Computed values

Within DD-PBE0 on HSE06 geometries, Cu on the In site (Cu_In) in bixbyite diindium trioxide [Ia-3] (charge -1, spin 1/2, on the In site with 6 O at a mean 2.19 Å, about C2 symmetry, nucleus: In with 6 O at 2.15 to 2.23 Å, 3.29 Å from the atom with the most spin, mean of 2 alike) is found to have a quadrupole coupling eQVzz/h of ¹¹⁵In of 96.4 MHz and a net spin on the atom (in its Voronoi cell) of -0.001 electrons.